Calculated properties

Q: What does r2SCAN on HSE06 geometries give for C_Si-V_Si in beta-silicon nitride (charge 0, spin 1, about C1 symmetry, nucleus: Si with 4 N at 1.72 to 1.74 Å, 1.72 Å from the atom with the most spin) (remark: the ground state is unsure; the isotropic part lacks core polarization)?
A: The isotropic HFCC of ²⁹Si is 13.9 MHz and the axial component b of the ²⁹Si hyperfine tensor (A∥ = a + 2b) is -0.61 MHz.

Q: What does hybrid DFT (HSE06) give for Cl on C's site in 3C-SiC (space group F-43m) (3C polytype, charge +2, spin 1/2, about Td symmetry, nucleus: Si with 4 C at 1.87 to 1.90 Å, 3.13 Å from the atom with the most spin, mean of 12 alike) (remark: the cell is far too small for this state; the isotropic part lacks core polarization)?
A: The isotropic HFCC of ²⁹Si is -1.19 MHz and the axial component b of the ²⁹Si hyperfine tensor (A∥ = a + 2b) is -0.73 MHz.